First-principles data

formula & functional & energy from the start [eV] \\
\hline
Si: silicon with 1 As added and 2 Si removed, structure c27df4 & r²SCAN & -1.00 \\
HfO2: polar orthorhombic HfO2 with 4 C and 1 N added, and 3 O removed, in charge state +1, structure 471a10 & PBEsol & -5.49 \\
GaN: the GaN(10−10) surface with 1 Mg and 1 O added, structure c5ce11 & PBEsol & 0.14 \\
SiO2: α-quartz with 3 C added, structure 59b8ef & r²SCAN & -6.58 \\